Computed values

Q: What does DFT-r2SCAN give for Ti5Fe3 (P4/mmm) (remark: the magnetic order is undecided)?
A: The net magnetization is 0.05 μB/atom.

Q: What does DFT-r2SCAN give for Ge$_{4}$Se$_{9}$ (Pca2$_{1}$)?
A: The r2SCAN high-frequency relative permittivity is 6.10.

Q: What does DFT-r2SCAN give for Bi15NiV16O64 (I-4m2)?
A: The net magnetization is 0.01 μB/atom.

Q: What does DFT-r2SCAN give for MoBe4 (I4/mmm)?
A: The net magnetization is 0.00 μB/atom.

Task: estimate the r²SCAN+U result for Li$_{6}$Mn$_{9}$O$_{20}$ (P-1).
Answer: bulk modulus K 125 GPa

Task: estimate the DFT-r2SCAN result for Ca$_{2}$Al$_{3}$Sn (R-3m).
Answer: mass per unit volume 3.44 g/cm³, energy relative to competing phases 33 meV per atom, cohesive energy per atom 3.43 eV/atom and Fermi-level density of states 0.39 per eV per atom

Q: What does r²SCAN+rVV10 give for TaFeSi (Pnma)?
A: The shear modulus G is 116 GPa and the Young's modulus of elasticity is 293 GPa.

Task: estimate the DFT-r2SCAN result for a (100) slab of B20 CoGe (spin-unpolarized).
Answer: E$_{vac}$ − E$_{F}$ 4.54 eV